## GaMg4Rh (I4/mcm, No. 140), neutral Rh vacancy (V(Rh)), 24-atom cell, from the pure elements
DFT-PBEsol results
remark: doubtful
defect formation energy: 1.99 eV

## ordered In0.5Ga0.5P0.25As0.75 (Fmm2, No. 42), neutral As on the P site (As(P)), 32-atom cell, from the pure elements
DFT-r2SCAN results
defect formation energy: 0.04 eV

## Dion–Jacobson layered perovskite CsNb3O10Sr2, neutral O vacancy (V(O)) (5-fold site), 32-atom cell, from the pure elements
DFT-r2SCAN results
defect formation energy: 5.63 eV

## Ga2Al5Sb7 (R3m), neutral Al vacancy (site 4 of 5), 42-atom cell, from the pure elements
DFT-HSE06 results
remark: doubtful: it includes the strain energy of another functional's geometry
defect formation energy: 3.36 eV